Simulation summary

compound, symmetry, system, theory, remark, result
"Hf0.5Zr0.5O2, tetragonal, S.G. P42/nmc, cation sites 6.25% Al and 6.25% Ta", -, "in-plane cell vectors of the polar phase's (001) plane scaled by 0% biaxial strain, own orientation of lowest energy, one special quasi-random Hf14Zr14Al2Ta2O64 cell", r²SCAN+rVV10, "the tetragonal cell is distorted, and is tetragonal only on average", density 8.173 g/cm^3; ω_eff of the polar phonons 241 1/cm
Ru, P63/mmc, "randomly placed Nb atoms on Ru sites, 6.2 per 100 lattice sites", DFT (PBEsol), -, density 12.4 g/cm^3; volume change relative to the perfect crystal with the same number of lattice sites (uncertainty at least 0.5 percentage points) 2.0 %